First-principles data

* gaseous HfCpH3, name: (cyclopentadienyl)trihydridohafnium: G0W0@ωB97X-D3(BJ)//ωB97X-D3(BJ) (remark: not checked against measurements) binding energy of occupied level 1 (counted from the highest, with levels of like energy grouped) 9.9 eV, binding energy of occupied level 2 (counted from the highest, with levels of like energy grouped) 10.1 eV, binding energy of occupied level 3 (counted from the highest, with levels of like energy grouped) 10.9 eV, binding energy of occupied level 4 (counted from the highest, with levels of like energy grouped) 13.8 eV, binding energy of occupied level 5 (counted from the highest, with levels of like energy grouped) 14.3 eV, binding energy of occupied level 6 (counted from the highest, with levels of like energy grouped) 14.5 eV
* V_Ga near the interface of SiO<sub>2</sub> with the (1-100) face of GaN, 6.3 Å into the GaN from interface 1, at a site bonded to 4 N: HSE06 (remark: one site in one model; the defect moves or rebonds away from this site) net spin moment (charge state +2) 1 μB, shortest distance across the vacancy, N-N (charge state +2) 1.42 Å, largest Hirshfeld spin of one atom, on N (charge state +2) 0.42 μB
* the reaction Ru(dmbd)(CO)3* + O* → Ru(CH3C(CH)C(CH2)CH3)(CO)3* + OH* on Ru(10-15), dmbd: 2,3-dimethylbutadiene: rev-vdW-DF2 (remark: the barrier may be far too high, as the path may not begin at the reactant's lowest pose) C-H distance in the transition state (breaking bond) 1.49 Å, H-O distance in the transition state (forming bond) 1.26 Å, magnitude of the transition state's imaginary frequency (rigid slab) 1632 cm-1, net Bader charge on the adsorbate in the transition state -1.81 e, zero-point correction to the forward barrier -0.15 eV
* TS1 for NH<sub>3</sub>-assisted Si–N hydrolysis of Si(NHSiH<sub>3</sub>)(OH)<sub>2</sub>-NHSiH<sub>3</sub> (Si3N4 cluster model) in water, 3 further explicit waters, etchant at 1 mol/L, associative path; at this point: Si-O forms and H transfer: ωB97M-V/SMD//B3LYP-D4 Si-N Wiberg bond order (bond to the leaving group) 0.74, intrinsic atomic orbital charge on the central Si 1.77 e, intrinsic atomic orbital charge on the leaving N -1.18 e, Si-O Wiberg bond order (forming bond) 0.41
* the reaction AlCl* → Al* + Cl* on Al/Rh-terminated RhAl(110) precovered with 4.9 AlCl per nm², 1.01 nm² cell: r2SCAN+rVV10//rev-vdW-DF2 (remark: the same calculation in rev-vdW-DF2 missed its lab check on clean surfaces' barriers; an adsorbed state may be short-lived; the barrier may be too high, as the path starts above the reactants' lowest state) reverse activation barrier from the separately adsorbed products 0.49 eV
* monoclinic Ga<sub>2</sub>O<sub>3</sub>, In–vacancy complex (In<sub>Ga</sub>–v<sub>Ga</sub>), charge -3, on the Ga site with 4 O at 1.84 to 1.87 Å, the Ga site with 4 O at 1.84 to 1.87 Å, the Ga site with 4 O at 1.84 to 1.87 Å and the Ga site with 6 O at 1.94 to 2.08 Å, atom: O with 3 Ga at 1.98 to 2.02 Å and 1 In at 2.11 Å, 1.9 Å from the defect: r2SCAN ΔSCF (remark: such values missed their lab check) core-level O 1s binding-energy shift (relative to the same site in the perfect crystal) -1.50 eV, core-level O 1s binding-energy shift (relative to the mean over O's sites in the perfect crystal) -1.39 eV, initial-state part of the O 1s shift (relative to the same site in the perfect crystal) -1.51 eV, final-state (screening) part of the O 1s shift (relative to the same site in the perfect crystal) 0.01 eV
* a-InGaZnO<sub>4</sub> at a low density of 5.24 g/cm³, O atom (bonded to 1 In and 2 Ga; 2.87 Å from the defect) at an O vacancy (charge 0; the missing O was bonded to 2 Ga and 1 Zn; nearest metals Ga at 1.3 Å, Ga at 1.5 Å, Zn at 3.1 Å, Ga at 3.9 Å and In at 3.9 Å): LAK on r2SCAN geometries (remark: such values missed their lab check; a learned potential made the glass) quadrupole coupling C_Q of ¹⁷O 4.57 MHz
* La-doped antipolar orthorhombic Pbca Hf<sub>0.5</sub>Zr<sub>0.5</sub>O<sub>2</sub> with 12.5% La on the cation sites and 3.12% charge-compensating O vacancies on the O sites, clamped to the polar phase's (001) plane at +2% biaxial strain, in its own lowest orientation, one quasi-random Hf14Zr14La4O62 cell: HSE06 on r2SCAN+rVV10 geometries (remark: not checked against measurements) theoretical band gap (counting any defect levels) 5.29 eV
* Co diffusion along the coincidence interface of Cu(111) with Al-terminated wurtzite AlN(0001), matched at 13:9 surface cells, rotated by 13.9°, AlN strained by -2.2% and -2.2%: PBEsol (remark: the same calculation in r2SCAN missed its lab check; an idealized interface) migration barrier of the pair of substitutional Co and a vacancy on Cu sites (along [-101]) 0.92 eV, migration barrier of the pair of substitutional Co and a vacancy on Cu sites (along [1-21]) 0.92 eV, migration barrier of the Co interstitial or interstitialcy (along [-101]) 1.12 eV, migration barrier of the Co interstitial or interstitialcy (along [1-21]) 1.12 eV
* amorphous In-Ga-Zn oxide (In:Ga:Zn = 1:1:4), 12 O atoms (those within 4 Å of the defect) at an O vacancy (charge +2; the missing O was bonded to 1 Ga and 3 Zn; nearest metals Ga at 1.8 Å, Zn at 2.0 Å, Zn at 2.3 Å, Zn at 2.5 Å and Ga at 2.9 Å): r2SCAN (remark: not checked against measurements; a learned potential made the glass; without the cell's charged background, about 0.2 eV higher per unit of positive charge) mean initial-state O 1s binding-energy shift (relative to the same atoms without the defect) 0.45 eV
* monoclinic HfO2 [P21/c], N on O's site next to S on O's site, charge 0, spin 1/2, on the O site with 4 Hf at a mean 2.20 Å and the O site with 3 Hf at a mean 2.08 Å, about C1 symmetry, nucleus: O with 3 Hf at 2.02 to 2.23 Å, 4.86 Å from the atom with the most spin: HSE06 (remark: this charge is never the stable one) isotropic ¹⁷O hyperfine coupling a -6.27 MHz, axial ¹⁷O hyperfine coupling b (A∥ = a + 2b) -4.29 MHz, quadrupole coupling eQVzz/h of ¹⁷O 0.98 MHz, field-gradient asymmetry η 0.72, net spin on the atom (in its Voronoi cell) 0.026 electrons, net s spin on the atom (in its PAW sphere) 0.001 electrons
* monolayer MoS2, after replacing 2.9 S per nm² by 2 O each, 1.40 nm² cell: r2SCAN+rVV10 (remark: a rebuilt layer, which a real surface needn't reach; this coverage is unstable against its neighbours, or a lower structure was missed) mean Bader charge before the modification (lifted surface Mo bonded to 5 O of the added atoms) 1.33 e, mean Bader charge after the modification (lifted surface Mo bonded to 5 O of the added atoms) 2.48 e